According to r²SCAN with spin–orbit coupling, holes in the valence band of Sn$_3$(PO$_4$)F$_3$ (#146) has a S at carrier concentration 1e+18 cm⁻³ and T = 300 K of 758 uV/K, a S at carrier concentration 1e+19 cm⁻³ and T = 300 K of 559 uV/K, a S at carrier concentration 1e+20 cm⁻³ and T = 300 K of 363 uV/K and a S at carrier concentration 1e+21 cm⁻³ and T = 300 K of 175 uV/K.

At the r2SCAN level, BaSr3Si2 (Pmc21) shows a vibrational Helmholtz free energy at 50 K of 21 meV per atom, a vibrational Helmholtz free energy at 100 K of 14 meV per atom, a vibrational Helmholtz free energy at 200 K of -13 meV per atom, a vibrational Helmholtz free energy at 298 K of -51 meV per atom, a vibrational Helmholtz free energy at 600 K of -214 meV per atom and a vibrational Helmholtz free energy at 1000 K of -489 meV per atom.

According to r2SCAN, Ti6O (P-31c) (at 600 K) (remark: metallic, and in good metals electrons carry most of the heat; by r2SCAN, their part is 7.7 W/(m K) at 300 K; the lattice part leaves out scattering by electrons, so may be too high) has a phononic part of the thermal conductivity of 5.7 W m-1 K-1, a lattice thermal conductivity without isotope scattering of 5.8 W m-1 K-1, a lattice thermal conductivity at a crystallite size of 100 nm of 4.7 W m-1 K-1, a phonon thermal diffusivity of 2.2 mm²/s, a C$_V$ per unit volume of 2.62 MJ/(m³ K) and a heat-capacity-weighted anharmonic phonon linewidth as a percentage of frequency of 1.6.

According to r2SCAN, yttrium sulfide (#62) has a position of the strongest infrared absorption band of 216 cm^-1, an integrated intensity of the strongest infrared absorption band of 703 km/mol, a total IR intensity of 2844 km/mol and a highest polar LO phonon frequency of 342 cm^-1.

At the r²SCAN+rVV10 level, PdSeO3 (C2/m) (remark: without LO-TO splitting) shows a maximum zone-center phonon frequency (no LO-TO splitting) of 810 cm^-1.

According to HSE06 with spin–orbit coupling, electron carriers in CsCl-type rubidium bromide has a S at carrier concentration 1e+18 cm⁻³ and T = 900 K of -489 uV/K, a S at carrier concentration 1e+19 cm⁻³ and T = 900 K of -294 uV/K and a S at carrier concentration 1e+20 cm⁻³ and T = 900 K of -121 uV/K.

According to r²SCAN with spin–orbit coupling, electron carriers in SrZrSi$_3$O$_9$ (#188) has a S at carrier concentration 1e+18 cm⁻³ and T = 300 K of -466 uV/K, a S at carrier concentration 1e+19 cm⁻³ and T = 300 K of -272 uV/K, a S at carrier concentration 1e+20 cm⁻³ and T = 300 K of -116 uV/K and a S at carrier concentration 1e+21 cm⁻³ and T = 300 K of -94 uV/K.

According to r2SCAN, ordered Sc$_{0.25}$Al$_{0.75}$N (#8) (remark: without LO-TO splitting) has a maximum zone-center phonon frequency (no LO-TO splitting) of 751 cm^-1.

According to r2SCAN, cubic lithium sulfide has a centre wavenumber of the strongest Raman band of 384 cm^-1, an area fraction of the most intense Raman line in per cent of 100, an absolute Raman efficiency of the dominant peak of 32 ×10⁻⁹ per cm per sr, a total Raman scattering efficiency S of 32 ×10⁻⁹ per cm per sr and an average electronic dielectric constant of 3.63.

According to r²SCAN+U, La2MnGaO6 (P21/c) has an rms vibrational amplitude of lanthanum along a single axis at T = 0 K of 0.034 Å, an rms vibrational amplitude of manganese along a single axis at T = 0 K of 0.036 Å, an rms vibrational amplitude of gallium along a single axis at T = 0 K of 0.035 Å and an rms vibrational amplitude of oxygen along a single axis at T = 0 K of 0.058 Å.

According to r²SCAN+U, YBiCr$_2$O$_6$ (#146) has a spontaneous polarization of 51.9 μC/cm², an upper bound on the polarization switching barrier of 10.5 meV per atom, an upper limit on the depth of the polar energy well of 10.5 meV per atom, an upper bound on the theoretical polarization switching field of 4.4 MV/cm and a nonpolar reference energy per atom above the polar state of 10.5 meV per atom.

At the r2SCAN level, Ta$_3$S$_4$ (#176) shows an rms vibrational amplitude of tantalum along a single axis at T = 298 K of 0.064 Å and an rms vibrational amplitude of sulfur along a single axis at T = 298 K of 0.071 Å.

At the r²SCAN and HSE06 level, La$_3$FeAlS$_7$ (#173) shows an elastic modulus c$_{11}$ of 100 GPa, an elastic modulus c$_{12}$ of 47.6 GPa, an elastic modulus c$_{13}$ of 48.4 GPa, an elastic modulus c$_{33}$ of 65.7 GPa and an elastic modulus c$_{44}$ of 32.8 GPa.

According to r²SCAN+rVV10, chalcopyrite ZnSiSb$_2$ (remark: without LO-TO splitting) has a maximum zone-center phonon frequency (no LO-TO splitting) of 346 cm^-1.

At the r2SCAN level, Mg$_2$TeO$_5$ (#15) shows a mass-specific isochoric heat capacity at 298 K of 0.558 J g⁻¹ K⁻¹.

At the r2SCAN level, tantalum pentoxide (#5) shows a n (E ∥ b) of 2.190, an index of refraction (polarization at polar angle 72° from z, azimuth 180° from x) of 2.296 and an index of refraction (polarization at polar angle 18° from z, azimuth 0° from x) of 2.531. When Ta2O5 (phase not stated) is measured, the refractive index is 2.27 (at 488 nm).